Crystal & Space group & Theory & Volume [Å³/atom] \\
\hline
AsBaPd & I41md, No. 109 & r²SCAN+rVV10 & 25 \\